At the DSH level, cubic TaRuBi (space group F4̄3m, no. 216) shows a calculated energy gap of 1.2 eV.
At the hybrid DFT (HSE06) level, hexagonal TiPdIn (space group P6₃/mmc, no. 194) shows a calculated energy gap of 0.0 eV.